compound, symmetry, case, functional, remark, result, experimental value
monoclinic MoTaV2O8, Cm, -, DFT (PBE), -, largest local magnetic moment (spin contribution) 1.360 μB, -
hexagonal MoRu, P-6m2, "(11-20) facet, 9.7 Å film", DFT (PBE), -, surface energy γ 2.6 J m-2, -
bcc Li, -, "(110) facet, 4.9 Å film", DFT (PBEsol), -, work function φ 3.4 eV, "Li (bcc, Im-3m): work function 2.9 eV (polycrystal, field emission)"
monoclinic Cs3RbO4, C2, -, RPBE, -, ΔHf -1.1 eV per atom, -
CoCu, P-6m2, "(11-20) surface, 7.5 Å film", DFT (PBE), -, density of states within about 0.2 eV of the Fermi energy 1.046 states/eV per atom; spin polarisation near the Fermi level -70.67 %; largest local magnetic moment (spin contribution) 1.836 μB, -
trigonal Pt3Se4Te2, P3m1, "2D form, 1 layer", PBE+D3(BJ), -, energy of cleavage 0.8 J m-2, -
trigonal Ta3VZr4C4N4, P3m1, -, DFT (PBEsol), doubtful, largest local magnetic moment (spin contribution) 0.164 μB, -
RuNiGe4, R-3m, "neutral Ru-on-Ni antisite, 24-atom cell", r2SCAN meta-GGA, -, density of states within about 0.4 eV of the Fermi energy 0.485 states/eV per atom, -
trigonal Al4PBi2Sb, P3m1, "(11-20) facet, 10.8 Å film", r2SCAN meta-GGA, -, ionization potential 4.8 eV, -
tetragonal CdHg4Se5, I-4m2, "(100) facet, 4.4 Å film", DFT (PBE), -, ionization potential 5.4 eV, -
cubic Hf4CN3, Pm-3m, "Ge_{C} center, 1 in 4", r2SCAN meta-GGA, -, density of states within about 0.4 eV of the Fermi energy 0.284 states/eV per atom, -
rhombohedral InGaSe2, R3m, "2D form, 1 layer", PET-OMat-S (machine-learned potential), doubtful: it includes the strain energy of another functional's geometry, ΔHf -0.5 eV per atom, -
rhombohedral Cd2SeTe, R3m, "Cd_{Te}⁰ center (site 2 of 2), 32-atom cell", DFT (PBE), doubtful, calculated occupied-unoccupied gap 0.172 eV, -
trigonal HfWCN, P3m1, "H_{i}⁰ center, 36-atom cell", r2SCAN meta-GGA, -, density of states within about 0.4 eV of the Fermi energy 0.323 states/eV per atom, -
orthorhombic Ru2Cl3Br3, Amm2, -, DFT-LDA, doubtful: it includes the strain energy of another functional's geometry, ΔHf -0.7 eV per atom, -
CoFe, Cmmm, "(100) surface, 8.3 Å film", DFT (PBE), doubtful: it includes the strain energy of another functional's geometry, surface energy γ 2.8 J m-2, -